Calculated properties

## Au [Fm-3m], free-standing 0.71 nm thick (111) film, 3 atomic layers, 300 K, current along [1-21]
PBEsol + non-self-consistent spin-orbit coupling on rescaled r2SCAN geometries results
remark: not checked against measurements
width-normalized ballistic conductance: 8.40 G₀/nm
ballistic conductance per unit cross-sectional area: 0.920 ×10¹⁵ S/m²
Sharvin conductance per unit area relative to the bulk value: 1.04
conductivity normalised by its bulk value at the same constant τ: 1.06

## dicobalt hexacarbonyl tert-butylacetylene adsorbed on bare α-Al2O3(0001), coverage 0.73 per nm², intact
r2SCAN+rVV10 results
remark: a bond of the surface opens
maximum change in Co–Co bond length upon adsorption: 0.031 Å